CsBr4Cl (Cmcm) was studied in r2SCAN+rVV10, where its ΔE_f equals -0.80 eV atom⁻¹.
Within r2SCAN, La5Ga3 (I4/mcm) is found to have a ΔE_f of -0.54 eV atom⁻¹.
strontium zinc silicate (P-42_1m) was studied in r2SCAN, averaged at 300 K, where its avg. m_h* equals 2.79 mₑ.
ThPtP (I41md) (wavelength: 633, thickness: 10) was studied in PBEsol, for the best-conducting or the mean polarisation (remark: above a zero of ε1 at 0.51 eV that is too damped to count), where its energy of the lowest-lying plasmon mode for the most conducting or the mean polarization equals 15.41 eV.
Within Boltzmann transport with scattering in proportion to the density of states (r2SCAN's bands fitted to HSE06's, with spin-orbit coupling), β-BiI (C2/m) is found to have a thermoelectric power of the undoped compound at 600 K, with relaxation time inversely proportional to the density of states of -52 uV/K, a S (n-type, 10²⁰ cm⁻³, 600 K, τ ∝ 1/DOS) of 3 uV/K and a Seebeck coefficient α at 600 K for 10²⁰ cm⁻³ hole doping with relaxation time τ ∝ 1/DOS of -19 uV/K.
Within PBEsol, LaNi2ZnAl4 (Immm) is found to have a total magnetic moment per atom of 0.00 μB/atom.
palladium thiophosphate (P-3m1) was studied in r2SCAN, where its static k value equals 6.7.
α-Li3CrF6 was studied in PBE0, where its computed energy band gap equals 6.91 eV.
Within r2SCAN+rVV10, PbHClF2 (P2_1/m) is found to have a V/N of 15.2 Å^3/atom.
Within optB88-vdW, ordered Ga0.5Al0.5Se (R3m) is found to have a total magnetic moment per atom of 0.00 μB/atom.
Cu3Se2S (Amm2) was studied in r2SCAN, where its total magnetic moment per atom equals 0.00 μB/atom.
Within r2SCAN, NaZnInTe3 (P2_1) (temperature: 300) is found to have a lattice contribution to the thermal conductivity at room temperature, maximized over direction (Boltzmann equation, r2SCAN functional) of 1.02 W m⁻¹ K⁻¹, an average lattice thermal conductivity κ_L at room temperature without isotope scattering (Boltzmann transport equation, r2SCAN) of 0.98 W m⁻¹ K⁻¹, a four-phonon contribution to the total scattering rate of heat-carrying phonons at room temperature (BTE, r2SCAN) of 22 % and a phonon mean free path at which the normalized cumulative κ_L reaches 0.5 (BTE with r2SCAN, T = 300 K) of 24.3 nm.
SiCH2Br2 (Ama2) was studied in HSE06, where its computed E_g^dir equals 5.36 eV.
K2BeGeSe4 (I-42m) was studied in r2SCAN+rVV10, where its ΔE_f equals -0.97 eV atom⁻¹.
Within r2SCAN+rVV10, thallium gallium telluride (I4/mcm) is found to have a ΔE_f of -0.44 eV atom⁻¹.
Within r2SCAN, Ca2Pt2Cd (Immm) is found to have a planar-surface α_s of 45 %, a plasmonic figure of merit −ε′/ε″ at 633 nm of 0.00, a spectral reflectance at 633 nm of 43 % and a visible light transmission (VLT) at 10 nm film thickness of 35 %.